DFT results

compound & symmetry & system & method & remark & result \\
\hline
Sr$_{3}$In$_{2}$P$_{4}$ & Pnnm & vanadium atom occupying an indium lattice site, at the defect's most favorable μ limit & r2SCAN+rVV10 with HSE06 band edges & - & E$_{form}$ at the VBM (q = +2) 0.30 eV; E$_{form}$ at the VBM (q = +1) 0.47 eV; E$_{form}$ at the VBM (q = 0) 1.06 eV; E$_{form}$ at the VBM (q = -1) 2.38 eV; E$_{form}$ at the VBM (q = -2) 4.35 eV \\
LaAsO4 & I41/a & interstitial O, in the growth that favours it most & r2SCAN with HSE06 band edges & - & E$_{form}$ at the VBM (q = +2) 0.21 eV; E$_{form}$ at the VBM (q = +1) 1.40 eV; E$_{form}$ at the VBM (q = 0) 2.73 eV; E$_{form}$ at the VBM (q = -1) 6.27 eV; E$_{form}$ at the VBM (q = -2) 8.98 eV \\
ScAlN$_{2}$ & Pmc2$_{1}$ & carbon atom occupying a nitrogen lattice site (C$_{\mathrm{N}}$), Wyck. 2a, frac. coords. 0 0.18 0.56, most defect-favoring growth limit & r2SCAN with HSE06 band edges & - & E$_{form}$ at the VBM (q = +1) 0.57 eV; E$_{form}$ at the VBM (q = 0) 1.52 eV; E$_{form}$ at the VBM (q = -1) 3.17 eV \\
wurtzite AlAs & P63mc & N on As's site, in the growth that favours it most & r2SCAN with HSE06 band edges & - & E$_{form}$ at the VBM (q = 0) 2.10 eV; E$_{form}$ at the VBM (q = -1) 4.44 eV; E$_{form}$ at the VBM (q = -2) 6.98 eV \\
Sc$_{6}$WO$_{12}$ & R$\bar{3}$ & nitrogen atom occupying an oxygen lattice site (N$_{\mathrm{O}}$), 18f site at (0.02, 0.18, 0.88), most favorable growth conditions for the defect & r2SCAN with HSE06 band edges & further charges may be stable & E$_{form}$ at the VBM (q = +3) -2.37 eV; E$_{form}$ at the VBM (q = +2) -0.39 eV; E$_{form}$ at the VBM (q = +1) 1.53 eV; E$_{form}$ at the VBM (q = 0) 2.90 eV; E$_{form}$ at the VBM (q = -1) 4.29 eV \\
Sc$_{6}$TeO$_{12}$ & R$\bar{3}$ & tellurium-site vacancy (V$_{\mathrm{Te}}$), at the defect's most favorable μ limit & r2SCAN with HSE06 band edges & further charges may be stable & E$_{form}$ at the VBM (q = -2) 13.50 eV; E$_{form}$ at the VBM (q = -3) 16.44 eV; E$_{form}$ at the VBM (q = -4) 19.10 eV; E$_{form}$ at the VBM (q = -5) 21.66 eV; E$_{form}$ at the VBM (q = -6) 24.55 eV \\
Li3SbO4 & P2/c & Sb on Li's site, site 2e at 0 0.07 0.25, in the growth that favours it most & r2SCAN with HSE06 band edges & further charges may be stable & E$_{form}$ at the VBM (q = +4) -8.56 eV; E$_{form}$ at the VBM (q = +3) -5.87 eV; E$_{form}$ at the VBM (q = +2) -3.79 eV \\
Zn$_{3}$WN$_{4}$ & Pmn2$_{1}$ & zinc antisite on the tungsten site (Zn$_{\mathrm{W}}$), μ$_{i}$ fixed by the host's decomposition phases & r2SCAN with HSE06 band edges & - & E$_{form}$ at the VBM (q = +2) 3.83 eV; E$_{form}$ at the VBM (q = +1) 5.34 eV; E$_{form}$ at the VBM (q = -1) 8.86 eV; E$_{form}$ at the VBM (q = -2) 10.59 eV; E$_{form}$ at the VBM (q = -3) 12.92 eV; E$_{form}$ at the VBM (q = -4) 15.80 eV \\
yttrium oxytungstate & P2$_{1}$2$_{1}$2$_{1}$ & zirconium atom occupying an yttrium lattice site (Zr$_{\mathrm{Y}}$), Wyck. 4a, frac. coords. 0.02 0.1 0.47, most defect-favoring growth limit & r2SCAN with HSE06 band edges & further charges may be stable & E$_{form}$ at the VBM (q = +1) -3.29 eV; E$_{form}$ at the VBM (q = 0) 0.55 eV \\
β-calcium tetraborate & - & silicon atom occupying a boron lattice site (Si$_{\mathrm{B}}$), 4b lattice site, (x, y, z) = (0.12, 0.67, 0.49), growth limit where this defect forms most easily & r2SCAN with HSE06 band edges & - & E$_{form}$ at the VBM (q = +1) -2.56 eV; E$_{form}$ at the VBM (q = 0) 4.08 eV; E$_{form}$ at the VBM (q = -1) 9.60 eV; E$_{form}$ at the VBM (q = -2) 17.56 eV; E$_{form}$ at the VBM (q = -3) 23.77 eV \\
potassium tellurite & P$\bar{3}$ & oxygen interstitial (O$_{\mathrm{i}}$), at the defect's most favorable μ limit & r2SCAN with HSE06 band edges & further charges may be stable & E$_{form}$ at the VBM (q = 0) 0.69 eV; E$_{form}$ at the VBM (q = -1) 3.33 eV; E$_{form}$ at the VBM (q = -2) 7.00 eV \\
Ag$_{5}$(PO$_{4}$)Se & P4/nmm & fluorine atom occupying a selenium lattice site (F$_{\mathrm{Se}}$), at the defect's most favorable μ limit & r2SCAN with HSE06 band edges & - & E$_{form}$ at the VBM (q = +1) 0.77 eV; E$_{form}$ at the VBM (q = 0) 1.26 eV; E$_{form}$ at the VBM (q = -1) 1.93 eV \\